## Ga2SbBi [I-42d]
r2SCAN results
density: 6.426 g/cm³
mean distance to the nearest neighbour: 2.684 Å
lattice constant a: 6.242 Å
lattice constant c: 12.47 Å
mean distance from Ga to its 4 nearest neighbours: 2.703 Å

## Cs6TaNbPo8 [P-43m, #215]
r2SCAN results
density: 5.505 g/cm³
mean distance to the nearest neighbour: 3.132 Å
lattice constant a: 9.388 Å
mean distance from Ta to its 4 nearest neighbours: 2.709 Å
mean distance from Nb to its 4 nearest neighbours: 2.714 Å